Ni(CH2CHCH2)Cp adsorbed on Si-terminated NiSi2(111) precovered with 5.2 CH3 per nm², 1.15 nm² cell | rev-vdW-DF2 (remark: this method missed its lab check on clean surfaces) | formation energy referenced to the Ni(allyl)Cp molecule in the gas phase: -0.72 eV | coverage-induced change in adsorption energy from the clean surface (positive if weaker): 1.00 eV
Ge on Si's site near the interface of SiO2 on Si0.5Ge0.5(001) strained to Si, 3.0 Å into the amorphous SiO2 from interface 1, at a site bonded to 4 O, Fermi level at the VBM of Si0.5Ge0.5, against Ge and Si | HSE06 (remark: one site in one model; not checked against measurements) | ΔHf (q = 0): 3.75 eV
SiH3SiH2 on Ru/Si-terminated RuSi(110) (CsCl type) with 7.2 Cl/nm² precoverage, 0.97 nm² cell | r²SCAN+rVV10//rev-vdW-DF2 (remark: the same calculation in rev-vdW-DF2 missed its lab check on clean surfaces; the surface itself rearranges; an adsorbate has partly split) | ΔE_form (ref. SiH4(g) and H2(g)): -1.24 eV
atomic H adsorbed on Ru(10-15) precovered with 1.2 dmbd per nm², 1.69 nm² cell, dmbd: 2,3-dimethylbutadiene | RPBE//rev-vdW-DF2 (remark: the same calculation in rev-vdW-DF2 missed its lab check on clean surfaces) | formation energy referenced to gas-phase H2: -0.57 eV
CNH adsorbed on the ZrAl3(110) surface, D0₂₃ structure, Al-terminated | RPBE//rev-vdW-DF2 (remark: the same calculation in rev-vdW-DF2 missed its lab check) | formation energy w.r.t. CH4(g) + NH3(g) + H2(g): 2.78 eV
HCO adsorbed on Rh(211) precovered with 1.7 hfac per nm², 1.78 nm² cell, hfac: hexafluoroacetylacetonate | r²SCAN+rVV10//rev-vdW-DF2 (remark: the same calculation in rev-vdW-DF2 missed its lab check on clean surfaces; the layer has a lower arrangement that the search missed; the search may have missed a lower arrangement of the layer; the slab's lower magnetic state isn't used) | formation energy w.r.t. CH4(g) + H2O(g) + H2(g): 1.08 eV
SiHF adsorbate on Pt(111) | RPBE//rev-vdW-DF2 (remark: the same calculation in rev-vdW-DF2 missed its lab check) | formation energy w.r.t. HF(g) + SiH4(g) + H2(g): -2.49 eV
Cl_O defect in a-Ga-Zn-O (Ga/Zn = 1/5), at an O site originally bonded to Zn at 1.82 Å, Zn at 2.05 Å, Zn at 2.12 Å, Zn at 2.18 Å, Fermi level at the conduction band minimum, against ½Cl2 and ½O2 | HSE06 (remark: a learned potential made the glass; not checked against measurements; one site in one model; includes a lasting rearrangement of the glass) | charged-state formation energy (q = +1): 0.40 eV
Ni(tmeda)Cl adsorbed on Al-terminated NiAl(100), tmeda: tetramethylethylenediamine | r²SCAN+rVV10//rev-vdW-DF2 (remark: the same calculation in rev-vdW-DF2 missed its lab check) | ΔEf (vs. Ni(s), CH4(g), NH3(g), HCl(g), H2(g)): 2.11 eV
F interstitial in amorphous In-Zn-O (In:Zn = 2:1), at a site where it rests at charge -1 as a fluoride ion, with F bonded to Zn at 2.16 Å, In at 2.25 Å, In at 2.35 Å, Fermi level at the conduction band minimum, against ½F2 | HISS (remark: a learned potential made the glass; not checked against measurements; one site in one model; includes a lasting rearrangement of the glass) | charged-state formation energy (q = -1): -3.55 eV
Al(CH3) adsorbed on Al-terminated γ-TiAl(110) precovered with 11.0 C per nm², 1.37 nm² cell | RPBE//rev-vdW-DF2 (remark: the same calculation in rev-vdW-DF2 missed its lab check on clean surfaces; the surface itself rearranges; the layer rearranges into a lower form than its reference; may include a further rebuilding of the surface) | formation energy E_f with respect to solid aluminum and gaseous CH4 and H2: -0.68 eV | coverage-induced change in adsorption energy from the clean surface (positive if weaker): -0.65 eV
In on Hf's site near the interface of amorphous HfO2 on amorphous InGaZn4O7, 2.6 Å into the amorphous HfO2 from interface 1, at a site bonded to 7 O, Fermi level at the VBM of amorphous InGaZn4O7, against tetragonal In and hcp Hf | HISS (remark: one site in one model; includes a wider rearrangement of the stack; a hybrid's energy for a metal is a doubtful reference; not checked against measurements) | ΔHf (q = -1): 9.84 eV
SiH3SiHSiH3/CoSi(100) adsorption system (Co/Si-terminated, 3.4 CH2CHCH2/nm² preadsorbed), 1.17 nm² cell | r²SCAN+rVV10//rev-vdW-DF2 (remark: the same calculation in rev-vdW-DF2 missed its lab check on clean surfaces; the layer rearranges into a higher form than its reference, and a lower one may exist; the slab's lower magnetic state isn't used) | ΔE_form (ref. SiH4(g) and H2(g)): -1.34 eV | coverage-induced change in adsorption energy from the clean surface (positive if weaker): 2.61 eV
As vacancy near the HfO2/In-terminated InAs(001) interface, 1.9 Å into the InAs from interface 1, the upper cation-terminated (001) face of InAs against HfO2, at a site bonded to 4 In, Fermi level at the VBM of InAs, against grey As | HSE06 (remark: one site in one model; not converged with the cell's size; not checked against measurements) | ΔHf (q = +1): 2.02 eV
interstitial O near the interface of SiO2 on 4H-SiC(1-100), 1.8 Å into the 4H-SiC from interface 2, bonded to 1 C + 1 Si at charge +2, bonded to 3 Si at charge -2, Fermi level at the VBM of 4H-SiC, against O2 molecules | HSE06 (remark: one site in one model; includes a wider rearrangement of the stack; the defect moves or rebonds away from this site; not checked against measurements) | ΔHf (q = 0): -1.33 eV
Zn_Hf defect near the interface between amorphous HfO2 and the amorphous InGa3Zn2O8 beneath it, 2.5 Å into the amorphous HfO2 from interface 2, at a site bonded to 6 O, Fermi level at the VBM of amorphous InGa3Zn2O8, against hcp Zn and hcp Hf | HSE06 (remark: one site in one model; a hybrid's energy for a metal is a doubtful reference; not checked against measurements) | ΔHf (q = -2): 11.53 eV
H(ads) on Ir(211) precovered with acac (C5H7O2) at 1.6 ligands/nm², 1.82 nm² cell, acac: acetylacetonate | rev-vdW-DF2 (remark: this method missed its lab check on clean surfaces; the layer has a lower arrangement that the search missed; the search may have missed a lower arrangement of the layer) | formation energy referenced to gas-phase H2: -0.74 eV